DFT results

(0001)-oriented β-Si₃N₄ with surface concentrations of 6.0 × 10¹⁴ NH₂/cm² and 6.0 × 10¹⁴ NH/cm², N atom (in F4H3MoN2; bonded to H, N and Mo) of the adsorbed product of the step N-MoF5* + N2H4 → N-MoF4(NHNH2)* + HF (earlier: MoF6 binds at N-H and loses F as HF), surface coverage 0.67 nm⁻² by r2SCAN on r2SCAN+rVV10 geometries (remark: the product may have lower forms; less sure, as electrons probably drifted into a level that the hole pulls down) => Bader charge of N (with the core hole, counting its charge) -0.90 e, adsorbate's gain of Bader electrons with the core hole (which overstates the charge transfer) 0.30